Computed values

the reaction IrCp(CO)2* + O* → Ir(CO)2* + cyclo[CH(O)CHCHCHCH]* on Ir(111) precovered with 7.4 O per nm², 1.61 nm² cell
functional: rev-vdW-DF2
remark: this method missed its lab check on clean surfaces' barriers; the barrier may be far too high, as the path may not begin at the reactant's lowest pose; the barrier may be too low, as DFT didn't follow the whole path; a lower path may have been missed; DFT didn't follow the whole path
activation barrier from the separately adsorbed reactants: 2.63 eV

MoO2I2* + BH2* → MoO2I* + BH2I* on Mo(111)
functional: RPBE//rev-vdW-DF2
remark: a bond is so stretched that an adsorbate may be little more than its pieces; the path's real top is probably higher; only an estimate, as no saddle converged; the top lies below the separated reactants or products
activation barrier from the separately adsorbed reactants: 1.54 eV

reaction Rh(MeCp)(chd)* + H* → Rh(chd)* + MeCpH* on Rh(111) precovered with 10.2 H per nm², 1.57 nm² cell, MeCpH: 1-methylcyclopentadiene, chd: 1,3-cyclohexadiene
functional: optB88-vdW//rev-vdW-DF2
remark: the same calculation in rev-vdW-DF2 missed its lab check on clean surfaces' barriers; the path may rise further; the barrier may be too low, as DFT didn't follow the whole path; only an estimate, as no saddle converged
activation barrier from the separately adsorbed reactants: 0.56 eV

step MoF5* + Si* → MoF4* + SiF* on Si-terminated Mo3Si(110) at a pre-existing Si coverage of 8.9 per nm², cell cross-section 1.35 nm^2
functional: optB88-vdW//rev-vdW-DF2
remark: the same calculation in rev-vdW-DF2 missed its lab check on clean surfaces' barriers; only an estimate, as no saddle converged
activation barrier from the separately adsorbed reactants: 0.45 eV